First-principles data

Task: estimate the r²SCAN+U result for CdNiP2O7 (C2) (remark: without LO-TO splitting).
Answer: highest optical phonon frequency at Γ 1120 1/cm

Task: estimate the r²SCAN result for Ca$_3$Al$_2$As$_4$ (C2/c).
Answer: cell volume per atom 24.2 Å3/atom

Q: What does r²SCAN+rVV10 give for Mg$_2$CdSe$_3$ (Cc)?
A: The BTE-calculated LTC along the a axis at 300 K using r2SCAN is 5.64 W/mK, the κ$_{lat}$,b (300 K, BTE, r2SCAN) is 4.95 W/mK, the κ$_{ph}$ ∥ c (300 K, BTE, r2SCAN) is 5.48 W/mK, the mean free path above which phonons carry half of the heat at 300 K (Boltzmann transport, r²SCAN) is 122.0 nm, the mean κ$_{lat}$ at 300 K with no phonon–isotope scattering (r2SCAN phonon BTE) is 5.43 W/mK and the r2SCAN BTE 4ph share of heat-carrying phonon scattering at T = 300 K is 16.0 %.

Q: What does AMSET, without screening, in r²SCAN with spin-orbit coupling give for half-Heusler ThPtSn (temperature: 600, carriers: holes, doping: 19)?
A: The hole mobility at 600 K (AMSET) is 149 cm²/Vs, the thermoelectric power from AMSET for 10¹⁹ holes/cm³ at 600 K is 476 uV/K and the maximum p-type power factor at 600 K from AMSET is 156.1 μW/(cm K²).

Q: What does r²SCAN give for Mg4Au2In5 (P2/m)?
A: The imaginary part of the interband dielectric function averaged over 800–2500 nm is 75.4, the mean absorption cross section per unit volume of a small sphere in water at wavelengths from 700 to 1350 nm is 1.48 μm² per μm³ and the mean absorption cross section per unit volume of a small sphere in water at wavelengths from 400 to 700 nm is 8.2 μm² per μm³.

Task: estimate the HSE result for Sr$_6$Fe(CN$_2$)$_2$N$_3$ (P2$_1$2$_1$2).
Answer: calculated bandgap energy 1.68 eV

Task: estimate the r²SCAN+U result for Sc4Cr2O9 (P-3c1).
Answer: maximum magnetic moment on an individual atom 2.43 μB, μ_0M_s 0.00 T and energy of the lowest non-ferromagnetic order relative to the ferromagnetic state -12.1 meV per magnetic atom

Q: What does r²SCAN give for TiTaN (P4/nmm)?
A: The cell volume per atom is 12.7 Å3/atom.

Q: What does r²SCAN give for a (102) slab of Fe$_7$GaAl$_4$ (Cm)?
A: The surface formation energy is 1.92 J/m2.

Q: What does r²SCAN+rVV10 give for 1T-HfTe2 (P-3m1) (remark: only rough, in a semimetal)?
A: The E$_p$,mid/E$_p$,max of the three principal plasma energies is 1.

Task: estimate the r²SCANh result for Ag$_2$HgSiSeS$_3$ (Pc).
Answer: cell volume per atom 23.1 Å3/atom

Q: What does r²SCAN+U give for Cu2CoSiO5 (C2/c)?
A: The net magnetization is 0.00 μB per atom.

Q: What does HSE give for CaThV$_2$O$_8$ (I$\bar{4}$m2)?
A: The calculated smallest direct gap is 4.67 eV, the calculated density is 4.91 g/cc and the E$_{compound}$ − E$_{competing}$ phases is -61 meV per atom.

Task: estimate the G0W0@r²SCAN result for TiB (Pnma).
Answer: G0W0 quasiparticle lifetime of electrons 2 eV above the Fermi level 5.7 fs, electron IMFP at 2 eV (G0W0) 1.9 nm, electron IMFP at 5 eV (G0W0) 0.3 nm, τ$_h$ at 2 eV (G₀W₀) 5.1 fs and inelastic mean free path (IMFP) of 2 eV holes from G₀W₀ 1.41 nm

Task: estimate the HSE result for CrSeBr (Pmmn).
Answer: calculated bandgap energy 1.06 eV

Q: What does r²SCAN give for Ca$_4$ZrN$_4$ (P$\bar{1}$)?
A: The bulk modulus K is 93 GPa.